Computed values

| Crystal | Space group | Functional | Alloy formation enthalpy from the Fm3̄m parent compounds NaBr and KBr [meV/atom] |
|---|---|---|---|
| KNa₃Br₄ | Pm3̄m | r²SCAN+rVV10 | 42.31 |